Calculated properties

formula; space group; case; functional; remark; result
an O vacancy in amorphous InGaZnO4 (cooled at 270 K/ps); -; 168-atom sample no. 6; r2SCAN meta-GGA; "a learned potential made the glass; not checked against measurements"; long-range diffusion barrier relative to the most stable site, q = +2 1.33 eV
surface reaction SiBrCl(a) → SiCl(a) + Br(a) on the Si termination of HfSi(210) (unit cell axes b < c < a); -; -; harmonic transition-state theory on r2SCAN+rVV10//rev-vdW-DF2; the same calculation in rev-vdW-DF2 missed its lab check on barriers; "log10(k1/s⁻¹), forward step, T = 200 °C 11.1; log10(k1/s⁻¹), forward step, T = 300 °C 11.4; log10(k1/s⁻¹), forward step, T = 400 °C 11.6; log10 kb (s⁻¹ per site, unit coverages) at 300 °C 9.2"
P adatom on Cu(111); -; 2.0 P atoms/nm², most stable site; RPBE on rescaled rev-vdW-DF2 geometries; the same calculation in rev-vdW-DF2 missed its lab check on pure metals; P chemisorption energy (gas ref. PH3 − 3/2 H2, exothermic negative) 0.00 eV
interstitial O2 molecule in 2:1:3 amorphous In-Ga-Zn oxide (ratio In:Ga:Zn); -; at a site beside a void where it rests at charge 0 as a triplet O2 molecule, with O bonded to no metal, and O bonded to Zn at 2.19 Å; HISS; "a learned potential made the glass; not checked against measurements, and a related check on crystals missed; one site in one model"; effective U parameter (correlation energy) 0.46 eV
amorphous HfO2 with 6.7 OH per nm²; -; -; HSE06//r2SCAN+rVV10; "one small patch, and a learned potential made the glass; a thin slab's edges, which may be those of its other face"; VBM vs. vacuum -6.38 eV
the reaction CHCHCHCCH* → CHCHCHC* + CH* on Ni/Si-terminated NiSi(010) (axes b < a < c); -; -; rev-vdW-DF2; the surface itself rearranges; "breaking C–C bond length in the transition state 2.05 Å; magnitude of the TS imaginary frequency with the slab atoms held fixed 239 cm^-1; net atomic Bader charges summed over the adsorbate in the transition state -2.98 e; ΔZPE‡ (forward) -0.07 eV"
wurtzite GaN co-doped with Zn (25% of cation sites) and Hf (25% of cation sites); -; stress-free, one quasi-random Ga24Zn12Hf12N48 cell, uniform polarization reversal through the layered hexagonal structure; HSE06 on r2SCAN+rVV10 geometries; -; computed energy gap (at the transition state) 2.15 eV
In solute at the Σ11 (332)/[1-10] symmetrical tilt grain boundary of bcc Mo; -; one solute atom per 0.93 nm²; RPBE; the same calculation in r2SCAN missed its lab check; min E_seg vs. substitutional solute in bulk Mo (E_seg < 0: segregation favored) -0.76 eV
wurtzite Al0.75Sc0.25N with Si on 12.5% of the cation sites and compensating vacancies on 4.17% of the cation sites; -; stress-free, one quasi-random Al28Sc12Si6N48 cell; HSE06 hybrid DFT; this method missed its lab check; computed energy gap (counting any defect levels) 3.79 eV
Co(CH2CHCH2)(CO)3/CoSi(100) with mixed Co/Si termination; -; -; rev-vdW-DF2; "this method missed its lab check on binding energies; some starts fell apart, so it may be short-lived"; "Gibbs free energy change on adsorption (harmonic) at 200 °C and 10 Pa -0.48 eV; Gibbs free energy change on adsorption (harmonic) at 300 °C and 10 Pa -0.16 eV; Gibbs free energy change on adsorption (harmonic) at 400 °C and 10 Pa 0.15 eV"
S on the Al site at the coincidence interface between Al3Sc(111) and O-terminated α-quartz SiO2(0001); -; one solute atom per 0.87 nm², matched at 3:4 surface cells, rotated by 30°, SiO2 strained by 1.7% and 1.7%; DFT (PBEsol); "not checked against measurements; an idealized interface, with no sites tried inside the SiO2; the partner has distorted; a lower structure may exist"; solute binding energy at the most stable site relative to a substitutional site in bulk Al3Sc, negative if bound -2.57 eV
an O vacancy with added Cl near the interface of amorphous HfO2 on amorphous In2O3; -; 0.6 Å into the amorphous In2O3 from interface 1; r2SCAN meta-GGA; "one site in one model; shallow levels aren't counted"; equilibrium charge state over the entire bandgap of amorphous In2O3 1 e
bcc columbium; -; Cu–vacancy pair (v_Nb–Cu_Nb), in the lowest form on its migration path; RPBE; the same calculation in PBEsol missed its lab check; "lowest principal value of the force dipole tensor (positive when it dilates the crystal) -14.5 eV; intermediate eigenvalue of the elastic dipole tensor (positive for lattice expansion) -14.5 eV; largest eigenvalue of the defect force-dipole tensor (positive when the defect expands the lattice) -12.2 eV"
amorphous indium gallium oxide with an atomic In:Ga ratio of 1:2; -; "O atom (neighbours In at 2.08 Å (which has 6 O), In at 2.17 Å (6 O), In at 2.17 Å (5 O), In at 2.63 Å (5 O); 2.7 Å from the defect) at interstitial H (charge -1; as H on metal; nearest metals In at 1.8 Å, In at 2.0 Å, Ga at 2.8 Å, In at 3.0 Å and In at 3.6 Å)"; HSE06 on r2SCAN geometries; "such values missed their lab check; a learned potential made the glass; usually not the lowest form at this charge; includes a lasting rearrangement of the glass"; "¹⁷O C_Q -2.71 MHz; electric-field-gradient (EFG) asymmetry η 0.64"
surface step Pt(CH3)* + O* → Pt(CH2)* + OH* on the (111) face of platinum; -; -; rev-vdW-DF2; -; "TS C···H distance (bond cleavage) 1.31 Å; transition-state H–O distance for the bond being formed 1.50 Å; magnitude of the TS imaginary frequency with the slab atoms held fixed 1001 cm^-1; net atomic Bader charges summed over the adsorbate in the transition state -0.54 e; ΔZPE‡ (forward) -0.14 eV"
α-Al2O3; R-3c; Ge on Al's site next to a vacancy of Al, charge +1, spin 3/2, about C3 symmetry, nucleus: Al with 6 O at 1.84 to 1.99 Å, 1.87 Å from the atom with the most spin, mean of 3 alike; HSE06 hybrid DFT; "a state with opposed spins is lower; the ground state is unsure; the isotropic part lacks core polarization"; "²⁷Al Fermi contact coupling A_iso -6.57 MHz; axial hyperfine coupling constant b of ²⁷Al with A∥ = a + 2b 0.43 MHz"
α-cristobalite SiO2(101) with 4.9 single silanols per nm²; -; band of the O-H stretch of OH bonded to Si (3 modes per cell) at the reacting site before the step O-H* + HfCl4 → O-HfCl3* + HCl, 1.6 nm² cell; r2SCAN+rVV10; such values missed their lab check in r2SCAN+rVV10; "intensity-weighted mean harmonic frequency 3772 cm^-1; anharmonic vibrational frequency in the Morse approximation 3582 cm^-1; harmonic wavenumber after deuteration (H → D) 2747 cm^-1"
the gas-phase dissociation AsH2(OH) → AsH2 + OH; -; -; ωB97M-V//ωB97X-D3(BJ); not checked against measurements; bond cleavage energy at 0 K 3.24 eV
Br on S's site in free-standing monolayer GaS; -; -; HSE06 hybrid DFT; such sites, shapes and spins missed their lab check; "μ_spin, net, at charge +1 0.0 μ_B; nearest-neighbor distance of the Br atom (to Ga) in the +1 charge state 2.61 Å; Bader partial charge on the Br atom, cell charge +1 -0.52 e; μ_spin, net, at charge 0 1 μ_B; nearest-neighbor distance of the Br atom (to Ga) in the 0 charge state 2.51 Å; Bader partial charge on the Br atom, cell charge 0 -0.53 e"
free-standing (011) slab of monoclinic (P21/c) ZrO2 with 8 cation layers; -; with 3 HF taken up on each face per 38 Å² cell; one-shot HSE06 on r2SCAN+rVV10 orbitals and geometries; "not checked against measurements; sensitive to the arrangement of H"; ionisation potential shift relative to the clean slab (measured from the bulk valence band maximum, averaged over the two faces) 1.55 eV
gaseous ZnCl(NSi2H6)⁺; -; doublet, cation of: chloro(disilylamido)zinc; ωB97X-D3(BJ); -; "q_Hirshfeld(Zn) 0.68 e; q_Hirshfeld(Cl) -0.19 e; Hirshfeld charge on the disilylamido ligand 0.51 e; Hirshfeld ρs(Zn) 0.04; Hirshfeld ρs(Cl) 0.01; Hirshfeld spin population on the disilylamido ligand 0.96"
Cl/Si(001)-(2×1); -; "reaction Si2H6(g) + Cl* → SiH3* + SiH3Cl(g) (exchange with a surface group; the two bonds swap partners) at a surface Si atom, 2.36 nm² cell"; RPBE//r2SCAN+rVV10; "not checked against measurements; includes a rearrangement after desorption"; product desorption energy -1.18 eV
clean Ru(0001); -; "reaction Ru(acac)2(CO)2 → Ru(acac)2(CO)* + CO* (Ru(acac)2(CO)2 = bis(acetylacetonato)dicarbonylruthenium) at a full inhibitor layer of (dimethylamino)trimethylsilane (bound by SiMe3(NMe2) → SiC5H14N* + ½ H2; 1.9 per nm²), less one molecule per cell,, 1.57 nm² cell"; r2SCAN+rVV10; "not checked against measurements; from a constrained structure, not a true saddle; the inhibitors move aside, over an unknown barrier"; "apparent activation energy relative to the separated reactants -3.07 eV; change in transition-state energy on inhibition, inhibited minus uninhibited, most favourable site on each surface 0.75 eV"
Al3Sc; Pm-3m; free-standing 3.07 nm thick (111) film, 13 atomic layers, 300 K, current along [1-21]; PBEsol on rescaled r2SCAN geometries; not checked against measurements; "Sharvin conductance per unit width with EF shifted by -0.2 eV 17.6 G₀/nm; Sharvin conductance per unit width with EF shifted by -0.1 eV 15.3 G₀/nm; Sharvin conductance per unit width with EF shifted by +0.1 eV 14.8 G₀/nm; Sharvin conductance per unit width with EF shifted by +0.2 eV 15.2 G₀/nm"
4H-carborundum; -; vacancy-Ti pair (v_C–Ti_Si), on the hexagonal site of C and the quasi-cubic site of Si, net spin 1 μB at charge -1 and 0 μB at charge -2; DD-r2SCAN; such values missed their lab check; "vertical emission energy for radiative electron capture at charge state -1 0.46 eV; vertical optical ionization energy, electron to the conduction band, initial charge state -2 1.34 eV; Eem for hole capture at q = -2 (vertical, if radiative) 2.16 eV; vertical photoionisation energy for hole release from charge state -1 3.04 eV"
Ru2MgSc3; P4/mmm, No. 123; -; DFT (PBEsol); not checked against measurements; "Fermi surface area (both spin channels included) 25.6 Å⁻²; vF (Fermi-surface average) 5.29 ×10⁵ m/s; electronic density of states at the Fermi energy, N(EF) 0.618 states/(eV atom)"
wurtzite GaN; -; (0001) film at +1% biaxial strain; r2SCAN+rVV10; not checked against measurements; open-circuit LA velocity along c, vL^D 8.04 km/s
H/Ge(110) surface, H-covered everywhere but the reaction site; -; reaction SiH2Cl2(g) → SiHCl2* + H* (dissociative adsorption) at two bonded surface atoms (bare Ge and bare Ge), 1.36 nm² cell; r2SCAN+rVV10; -; "ZPE(TS) − ZPE(adsorbed state) -0.04 eV; difference in zero-point energy between the transition state and the separated reactants -0.04 eV; change in the pre-reaction adsorption energy on including ZPE 0.00 eV; ZPE(product) − ZPE(separated reactants) 0.02 eV"
thermal ALD of Ni2Si on Ni-terminated δ-Ni2Si(100) (axes b < a < c) from Ni(dmap)2, then SiH3N(CH3)2; -; doses: 10 Pa for 2 s then 100 Pa for 10 s, with 5 s purges, dmap: 1-dimethylamino-2-propoxide; a mean-field microkinetic model on RPBE//rev-vdW-DF2 (worse than guessing on published processes); "this model missed its lab check; growth from the precursor alone may be false; the model has no sink for the precursor's carbon, so any that stays limits growth; saturation is unsure, as dense layers rebuild the surface; no growth of Ni2Si, with solid C favoured; that may be false, as this functional puts deposition too far uphill"; "net GPC (Ni, 400 °C) 0.00 atoms/nm²; net GPC (Si, 400 °C) 0.0072 atoms/nm²"
wurtzite GaN co-doped with Ca (16.7% of cation sites) and Si (16.7% of cation sites); -; stress-free, one quasi-random Ga32Ca8Si8N48 cell, single domain; r2SCAN meta-GGA; not checked against measurements; "stiffness coefficient C11 279 GPa; stiffness coefficient C12 120 GPa; stiffness coefficient C13 96 GPa; stiffness coefficient C33 282 GPa; stiffness coefficient C44 77 GPa"
Ru(C5H5)(CO)2Cl(s); -; molecular crystal, space group P21/c, 4 formula units per primitive cell; r2SCAN+rVV10//rev-vdW-DF2; the same calculation in rev-vdW-DF2 missed its lab check on differences between like compounds; "ΔE_sub (static, no vibrations) 107.7 kJ mol⁻¹; ΔH_sub(298 K) 102.2 kJ mol⁻¹"
Be + Se system (two neutral atoms in free space); -; lowest electronic state found, relative to the separate atoms; scalar-relativistic MP2; not checked against measurements; "interatomic potential at 0.1 Å 9496.5 eV; interatomic potential at 0.125 Å 6585.7 eV; interatomic potential at 0.15 Å 4762.1 eV; interatomic potential at 0.2 Å 2710.8 eV; interatomic potential at 0.25 Å 1692.8 eV; interatomic potential at 0.3 Å 1141.0 eV"